Computed values

Calculations on the transition state of the gas-phase ligand metathesis of TiH2F2 with SiH4 yielding TiH3F and SiH3F (singlet reaction channel) with ωB97X-D3(BJ) yield a r(Si–F) for the bond being formed of 1.84 angstrom and a MBO of the forming Si–F bond of 0.56.
Calculations on an In atom (with a share of the trapped electrons; neighbours O at 2.15, 2.17, 2.18, 2.22 and 2.38 Å; nearest metal In at 3.16 Å; 1.99 Å from the defect) at an O vacancy holding one H (charge -1; as H on metal; the missing O was bonded to 3 In and 1 Zn; nearest metals In at 2.0 Å, In at 2.0 Å, Zn at 2.3 Å, In at 2.7 Å and Zn at 3.2 Å) in amorphous 4:2:3 indium-gallium-zinc oxide with r2SCAN meta-GGA (remark: a learned potential made the glass; it may ionize in a larger cell; metals trap two of the electrons, and in HSE06 such forms are almost never as stable as charge +1) yield a Δns in the atomic sphere relative to the same atom without the defect of 0.06.
Calculations on a free-standing (010) film of 6 cation layers cut from polar orthorhombic (Pca21) Hf0.5Zr0.5O2 (polar axis c, Hf and Zr in alternate planes, 2×1 cell, bare, doped with 1 Si for Hf per 53 Å² cell, dopants in the second cation layer) with r2SCAN+rVV10 (remark: not checked against measurements) yield a mean bond-vector displacement upon doping in cation plane 1 from the face nearest the dopants of 0.23 angstrom, a mean bond-vector displacement upon doping in cation plane 2 from the face nearest the dopants of 0.37 angstrom, a mean bond-vector displacement upon doping in cation plane 3 from the face nearest the dopants of 0.17 angstrom, a mean bond-vector displacement upon doping in cation plane 4 from the face nearest the dopants of 0.07 angstrom, a mean bond-vector displacement upon doping in cation plane 5 from the face nearest the dopants of 0.03 angstrom and a mean bond-vector displacement upon doping in cation plane 6 from the face nearest the dopants of 0.01 angstrom.
With RPBE//rev-vdW-DF2, we obtain for MoO2F2 adsorbed on Mo(110) precovered with 14.3 Al per nm² (1.12 nm² cell) (remark: the same calculation in rev-vdW-DF2 missed its lab check on clean surfaces; an adsorbed state may be short-lived; it may split as it lands) an adsorption energy (negative values indicate binding) of -1.82 eV and a weakening of adsorption relative to the clean surface (positive if weaker) of 0.69 eV.
Calculations on a C atom (bonded to 3 H and Al) of intact adsorbed AlMeCl2 on Ru(0001)-(1×1)-H with H in all fcc hollows (adsorbed at a surface density of 0.99 × 10¹⁴ per cm²) with RPBE ΔSCF on r2SCAN+rVV10 geometries (remark: its lab check passed, but had no case like this) yield a C 1s core-level binding energy (CLBE, Fermi-level reference, aligned to one measured peak) of 282.67 eV.
With LAK on r2SCAN geometries, we obtain for a Ga atom (bonded to 4 O at 1.83 to 1.91 Å) in amorphous Ga-Zn oxide (Ga:Zn = 1:1) (defect-free, quenched sample 5) (remark: such values missed their lab check; a learned potential made the glass) a ⁷¹Ga quadrupole coupling constant (C_Q) of 16.9 MHz.
Calculations on Al on Zr's site next to F on O's site in HfZrO4 (Pc) (polar orthorhombic phase, Hf and Zr in alternate (001) planes, charge -2, on the O site with 2 Zr at 2.04 to 2.16 Å and 1 Hf at 2.13 Å, atom: F with 1 Al at 1.92 Å, 1 Hf at 2.40 Å and 1 Zr at 2.47 Å, part of the defect) with HSE06 ΔSCF on r2SCAN geometries (remark: such values missed their lab check, which had only other elements) yield a F 1s BE shift referenced to the fluorine-on-oxygen defect with charge +1 of -1.42 eV.
Calculations on an O atom (bonded to 3 In and 2 Zn; 3.07 Å from the defect) at an O vacancy (charge +2; the missing O was bonded to 4 In and 1 Zn; nearest metals In at 2.3 Å, In at 2.3 Å, Zn at 2.4 Å, In at 2.4 Å and In at 2.5 Å) in amorphous oxide of In and Zn in the atomic ratio 2:1 with r2SCAN meta-GGA (remark: such values missed their lab check; a learned potential made the glass) yield a ¹⁷O quadrupole coupling C_Q (eQV_zz/h) of -1.66 MHz and a quadrupolar asymmetry parameter ηQ of 0.77.
Calculations on Mg on Ga's site next to Zn on Ga's site in wurtzite GaN (P63mc) (net spin 1 μB at charge -1 and 0 μB at charge -2) with r2SCAN meta-GGA (remark: the pair isn't bound at some charges; such energies were too low in their lab check) yield an Eem^vert (e⁻ capture, initial q = -1) of 1.35 eV, a vertical optical ionization energy, electron to the conduction band, initial charge state -2 of 1.89 eV, a vertical emission energy for radiative hole capture at charge state -2 of 0.47 eV and a Franck-Condon photoionization energy for hole release from charge -1 of 1.01 eV.
Calculations on gold diffusion by exchange with a vacancy in AlNTi2 (#194) (replacing aluminum, with an aluminum-site vacancy as its partner) with RPBE on r2SCAN geometries (remark: the same calculation in r2SCAN missed its lab check; diffusion in real samples may be far faster) yield an equilibrium-vacancy diffusion activation energy with μ_Al set to bulk Al of 3.65 eV.
Calculations on the reaction O-Cu(acac)* + H2 → O-CuH* + Hacac (co-reactant's ligand exchange; following O-H* + Cu(acac)2 → O-Cu(acac)* + Hacac; the grafted Cu is bonded to one O of the surface) on α-cristobalite SiO2(101) surface with a single-silanol density of 4.9 nm⁻² (in-plane supercell area 1.63 nm²) with RPBE//r2SCAN+rVV10 (remark: not checked against measurements) yield an E_ads before reaction (negative = bound) of 0.24 eV, a reaction energy from separated reactants to separated products of 0.85 eV, a reaction energy from separated reactants to adsorbed products, before desorption of 0.80 eV and an E_des (product) of 0.06 eV.
Calculations on substitutional silicon on the gallium site paired with a gallium vacancy in zinc-blende GaP (#216) (charge 0, spin 1, about Cs symmetry, nucleus: P with 4 Ga at 2.36 to 2.38 Å, 3.84 Å from the atom with the most spin, mean of 2 alike) with PBEsol on HSE06 geometries (remark: the isotropic part lacks core polarization; in a test radical the isotropic part was over 25% off the all-electron value) yield an isotropic ³¹P hyperfine coupling constant of 16.4 MHz and a b(³¹P) (A∥ = a + 2b) of 9.28 MHz.
Calculations on EtOH adsorbed on fluorinated MgO(111), with 13.1 bridging F per nm² (molecular adsorbate, areal density 1.09 nm⁻²) with RPBE-D3//r2SCAN+rVV10 (remark: not checked against measurements) yield an E_ads (negative for stable adsorption) of -0.27 eV.
Calculations on the gas-phase abstraction reaction of SiH3N(CH3)2 with NH2 to give SiH3N(CH2)(CH3) and NH3 with transition-state theory with Eckart tunneling on ωB97M-V//ωB97X-D3(BJ) yield a log₁₀ of the rate coefficient in cm³ molecule⁻¹ s⁻¹ at 100 °C in the high-pressure limit of -15.1, a log₁₀ of the rate coefficient in cm³ molecule⁻¹ s⁻¹ at 200 °C in the high-pressure limit of -14.7, a log₁₀ of the rate coefficient in cm³ molecule⁻¹ s⁻¹ at 300 °C in the high-pressure limit of -14.4 and a log₁₀ of the rate coefficient in cm³ molecule⁻¹ s⁻¹ at 400 °C in the high-pressure limit of -14.1.
With harmonic transition-state theory on optB88-vdW//rev-vdW-DF2, we obtain for the reaction NiCp(NO)* → Ni(NO)* + (Cp)* on Ni-terminated δ-Ni2Si(100) (axes b < a < c) precovered with 2.9 N(CH3)2 per nm² (slab cell with a surface area of 1.05 nm²) (remark: the same calculation in rev-vdW-DF2 missed its lab check on clean surfaces' barriers; the barrier may be too high, as the path starts above the reactants' lowest state; the layer rearranges into a higher form than its reference, and a lower one may exist; a lower path, on which other bonds change too, may exist; may be too fast, as any rise to the separated fragments isn't counted) a log₁₀ of the reaction probability per gas-surface collision at 300 °C, without blocking by the layer of 0.0.
With HSE06 hybrid DFT, we obtain for substitutional gallium on the aluminum site paired with a nitrogen self-interstitial in wurtzite AlN (charge +1, spin 1, about Cs symmetry, nucleus: N with 4 Al at 1.84 to 1.91 Å, 3.63 Å from the atom with the most spin, mean of 2 alike) an isotropic ¹⁴N hfcc of 2.95 MHz, a nitrogen-14 anisotropic hyperfine parameter (A∥ − a)/2 of 0.82 MHz, a ¹⁴N nuclear quadrupole coupling constant of -0.50 MHz, an electric field gradient asymmetry parameter of 0.60, a Voronoi spin population of the atom of 0.027 electrons and a s-projected spin magnetization within the atom's PAW sphere of 0.002 electrons.